When tricarbonyl(trimethylenemethane)ruthenium adsorbed on a full inhibitor layer of dichlorodimethylsilane (bound by SiMe2Cl2 → SiC2H6Cl* + Cl*; 1.7 per nm²) on clean (100)-oriented TiN surface (1.78 nm² supercell) is calculated with optB88-vdW//r2SCAN+rVV10 (remark: not checked against measurements; its electronic state is in doubt), the molecular adsorption energy (negative if bound) is -1.16 eV. When HfCl4 adsorbed on a full inhibitor layer of phenylphosphonic acid (bound by PhPO3H2 + OH* → PC6H5O3* + H* + H2O; 3.3 per nm²) on amorphous HfO2 surface with an OH density of 6.7 nm⁻² (1.19 nm² supercell) is calculated with r2SCAN+rVV10 (remark: not checked against measurements; includes a rearrangement of the surface; it binds more strongly between the inhibitors; one patch of a glass that a learned potential made), the molecular adsorption energy (negative if bound) is -1.08 eV. When H2O adsorbed on a full inhibitor layer of butanethiol (bound by BuSH + OH* → C4H9S* + H2O; 5.7 per nm²) on native cobalt oxide, modelled as wurtzite CoO(0001) with 5.7 bridging OH/nm² (1.40 nm² supercell) is calculated with HSE06-D3(BJ)//r2SCAN+rVV10 (remark: r2SCAN+rVV10 missed its lab check on layers' densities and losses; includes a rearrangement of the surface), the molecular adsorption energy (negative if bound) is -0.13 eV. We ran r2SCAN+rVV10 on HfCl4 adsorbed on a full inhibitor layer of butanethiol (bound by BuSH → C4H9S* + H*; 3.6 per nm²) on CoSi2(111) (bare, Si-Co-Si termination) (1.10 nm² supercell) (remark: not checked against measurements) and found that its molecular adsorption energy (negative if bound) is -0.45 eV. When H2O adsorbed on a full inhibitor layer of butylphosphonic acid (bound by BuPO3H2 → PC4H10O3* + ½ H2; 5.4 per nm²) on pristine Co(0001) (1.47 nm² supercell) is calculated with r2SCAN+rVV10 (remark: this method missed its lab check on layers' densities and losses), the molecular adsorption energy (negative if bound) is -0.27 eV. We ran rev-vdW-DF2//r2SCAN+rVV10 on bis(hexafluoroacetylacetonato)copper adsorbed on a full inhibitor layer of (dimethylamino)trimethylsilane (bound by SiMe3(NMe2) → SiC5H14N* + ½ H2; 1.9 per nm²) on pristine Ru(0001) (1.57 nm² supercell) (remark: not checked against measurements; the adsorbed precursor is ionized, so this holds only at about one per cell) and found that its molecular adsorption energy (negative if bound) is -1.21 eV. We ran rev-vdW-DF2//r2SCAN+rVV10 on tetrakis(dimethylamido)hafnium adsorbed on a full inhibitor layer of butanethiol (bound by BuSH → C4H9S* + H*; 4.4 per nm²) on bare NiSi(010) slab cut from the Pnma cell with b as its shortest edge (1.13 nm² supercell) (remark: not checked against measurements; crowded by its periodic images; the slab has a lower form) and found that its molecular adsorption energy (negative if bound) is -0.68 eV. We ran HSE06-D3(BJ)//r2SCAN+rVV10 on methoxo(methyl)bis(methylcyclopentadienyl)hafnium adsorbed on Si(110), with one H on each top Si atom (1.25 nm² cell) (remark: not checked against measurements) and found that its molecular adsorption energy (negative if bound) is -0.72 eV. When HfCl4 adsorbed on a full inhibitor layer of pyridine (bound by pyridine → C5H4N* + ½ H2; 4.2 per nm²), less one molecule per cell, on bare Pt(111) (1.67 nm² cell) is calculated with rev-vdW-DF2//r2SCAN+rVV10 (remark: not checked against measurements; it binds more strongly between the inhibitors), the molecular adsorption energy (negative if bound) is -0.69 eV. We ran rev-vdW-DF2//r2SCAN+rVV10 on bis(cyclopentadienyl)nickel adsorbed on a full inhibitor layer of aniline (bound by aniline → C6H6N* + ½ H2; 5.4 per nm²) on pristine Cu(111) (1.48 nm² supercell) (remark: not checked against measurements) and found that its molecular adsorption energy (negative if bound) is -0.37 eV. When bis(ethylcyclopentadienyl)ruthenium adsorbed on a full inhibitor layer of 3-hexyne (bound by hexyne + H* → C6H11*; 2.7 per nm²) on amorphous MoO3 with an OH density of 4.1 nm⁻², as a model of native Mo oxide (1.46 nm² supercell) is calculated with rev-vdW-DF2//r2SCAN+rVV10 (remark: not checked against measurements; one patch of a glass that a learned potential made), the molecular adsorption energy (negative if bound) is -0.59 eV. When H2 adsorbed on a full inhibitor layer of butanoic acid (bound by nPrCOOH → C4H7O* + O* + ½ H2; 3.9 per nm²) on pristine Mo(110) (1.54 nm² supercell) is calculated with optB88-vdW//r2SCAN+rVV10 (remark: r2SCAN+rVV10 missed its lab check on layers' densities and losses), the molecular adsorption energy (negative if bound) is 0.12 eV. We ran r2SCAN+rVV10 on AlCl3 adsorbed on a full inhibitor layer of butanethiol (bound by BuSH → C4H9S* + ½ H2; 6.1 per nm²) on pristine W(110) (1.48 nm² supercell) (remark: not checked against measurements) and found that its molecular adsorption energy (negative if bound) is -0.43 eV. When MoO2Cl2 adsorbed on a full inhibitor layer of 3-hexyne (bound by hexyne + H* → C6H11*; 2.7 per nm²), less one molecule per cell, on amorphous WO3 with an OH density of 4.1 nm⁻², as a model of native W oxide (1.46 nm² supercell) is calculated with r2SCAN+rVV10 (remark: not checked against measurements; one patch of a glass that a learned potential made), the molecular adsorption energy (negative if bound) is -0.64 eV. We ran optB88-vdW//r2SCAN+rVV10 on HfCl4 adsorbed on a full inhibitor layer of aniline (bound by aniline + OH* → C6H6N* + H2O; 3.3 per nm²) on hydroxylated h-La2O3(0001) with 10.0 OH nm⁻² (1.20 nm² supercell) (remark: not checked against measurements; the slab has a lower form; the surface has many forms, and lower ones may exist) and found that its molecular adsorption energy (negative if bound) is -0.75 eV. When bis(acetylacetonato)dioxomolybdenum adsorbed on a full inhibitor layer of (dimethylamino)trimethylsilane (bound by SiMe3(NMe2) + H* → SiC3H9* + C2H7N; 2.7 per nm²), less one molecule per cell, on amorphous Al2O3 surface with an OH density of 7.2 nm⁻² (1.11 nm² supercell) is calculated with r2SCAN+rVV10 (remark: not checked against measurements; crowded by its periodic images; one patch of a glass that a learned potential made; the slab has a lower form), the molecular adsorption energy (negative if bound) is -1.57 eV. We ran optB88-vdW//r2SCAN+rVV10 on MoCl5 adsorbed on a full inhibitor layer of acetylacetone (enol) (bound by Hacac + OH* → C5H7O2* + H2O; 2.8 per nm²) on Cu2O(100) slab with 5.6 bridge-bonded OH per nm² (native Cu oxide model) (1.43 nm² supercell) (remark: not checked against measurements; the adsorbed precursor is ionized, so this holds only at about one per cell) and found that its molecular adsorption energy (negative if bound) is -1.62 eV. We ran HSE06-D3(BJ)//r2SCAN+rVV10 on bis(hexafluoroacetylacetonato)copper adsorbed on a full inhibitor layer of (dimethylamino)trimethylsilane (bound by SiMe3(NMe2) + H* → SiC3H9* + C2H7N; 0.7 per nm²) on methylated amorphous SiO2 with 2.8 Si-CH3/nm² and 1.4 OH/nm² (model of SiOCH) (1.45 nm² supercell) (remark: not checked against measurements; crowded by its periodic images; one patch of a glass that a learned potential made; the slab may have a lower form) and found that its molecular adsorption energy (negative if bound) is -0.87 eV. When tricarbonyl(trimethylenemethane)ruthenium adsorbed on bare TiC(100) (1.21 nm² cell) is calculated with rev-vdW-DF2//r2SCAN+rVV10 (remark: not checked against measurements; a lower, reacted state exists), the molecular adsorption energy (negative if bound) is -1.47 eV. We ran optB88-vdW//r2SCAN+rVV10 on tricarbonyl(2,3-dimethylbutadiene)ruthenium adsorbed on (0001)-oriented 4H-SiC whose topmost Si atoms each carry one chemisorbed H (0.98 nm² supercell) (remark: not checked against measurements; on the hexagonally stacked one of this polytype's two terraces) and found that its molecular adsorption energy (negative if bound) is -0.61 eV. When H2 adsorbed on amorphous Si3N4 with 4.3 NH2 and 4.3 NH per nm², carrying the product of N-H* + Ru(acac)3 → N-Ru(acac)2* + Hacac (2.33 nm² cell) is calculated with rev-vdW-DF2//r2SCAN+rVV10 (remark: not checked against measurements; one patch of a glass that a learned potential made; the slab has a lower form), the molecular adsorption energy (negative if bound) is -0.09 eV.